DFT results

When ilmenite-type LiNbO3 [R-3, #148] is calculated with DFT (r2SCAN), the bulk modulus B0 is 91 GPa. When LiNbO3 (R3c) is measured, the bulk modulus is 112 GPa. We ran DFT (r2SCAN) on beta-Ca3N2 and found that its net magnetization is 0.00 μ_B/atom.